Simulation summary

* In6As5Sb [#2], S_As (site 2 of 3), sublattice concentration 1/10: DFT-HSE06 density of states within about 0.4 eV of the Fermi level 0.354 states/eV per atom